DFT results

Within MACE-MPA-0 (machine-learned potential), Mg6SnO8 (Fm-3m) (-1.5% (001) biaxial strain) is found to have a volume of 10.7 Å^3/atom.